Calculated properties

1. thermal ALD of Ru on Ru(10-11) from Ru(C6H6)(chd), then H2, doses: 10 Pa for 2 s then 100 Pa for 10 s, with 5 s purges, chd: 1,3-cyclohexadiene: a mean-field microkinetic model on r2SCAN+rVV10//rev-vdW-DF2 (worse than guessing on published processes) (remark: this model missed its lab check; the model has no sink for the precursor's carbon, so any that stays limits growth) ALD window lower temperature limit, 50–400 °C scan 50 °C